1. Ca6SnSiO2 (Fm-3m, no. 225): SevenNet-l3i5 (machine-learned potential) bulk elastic modulus 62 GPa
2. Cd3Zn2S5, (100) film, about 8 Å thick ({110} on the underlying cubic axes), with Te for the outermost S: r²SCAN ionisation energy 5.1 eV
3. Hf3Si (Pm-3n, no. 223), zirconium replacing hafnium, 1-in-24 replacement: BEEF-vdW density of electronic states g(E) within roughly 0.4 eV on either side of the Fermi level 1.091 states/eV per atom
4. YInSe3 (P3m1, no. 156), atomically thin sheet, 1L: mTASK (remark: doubtful) electron affinity χ 5.9 eV
5. K2SCl4Br2(101) surface (I4/m, no. 87), thickness t = 22.7 Å: r²SCAN electron affinity χ 4.5 eV
6. alpha-TiCr2, sodium replacing titanium, 1-in-8 replacement: r²SCAN substitutional energy 5.1 eV
7. Mg2Rh(110) surface (I4/mmm, no. 139), thickness t = 6.7 Å: rVV10 density of electronic states g(E) within roughly 0.2 eV on either side of the Fermi level 0.502 states/eV per atom
8. CuV2F12, atomically thin sheet: r²SCAN+rVV10 calculated width of the largest electronic gap close to EF 1.583 eV, calculated gap between the highest occupied and lowest unoccupied levels 1.583 eV